| crystal | system | theory | shortest Co-Ru distance [Å] | Bader charge of the Co solute [e] | expansion normal to the boundary, relative to the clean one [Å] |
|---|---|---|---|---|---|
| Co at the (11-24)[1-100] symmetric tilt grain boundary in hcp Ru | substituting for Ru, 1.55 solute atoms per nm² | r2SCAN meta-GGA | 2.30 | 0.18 | -0.04 |